Simulation summary

formula  method  remark  ZPE-uncorrected reaction energy (electronic energies only) [eV]  reaction free energy at 200 °C with each gas at 1 bar [eV]  reaction free energy at 300 °C with each gas at 1 bar [eV]  reaction free energy at 400 °C with each gas at 1 bar [eV]
the reaction CoCp(CO)2(g) + 2 Al(CH3)2Cl(g) + 3 H2(g) → CoAl(s) + Al(CH3)Cl2(g) + CH3CHCH2(g) + C2H4(g) + 2 CO(g) + 2 CH3(g) + CH4(g)  optB88-vdW//rev-vdW-DF2  this method missed its lab check, putting depositions too far uphill  2.78  1.47  1.16  0.86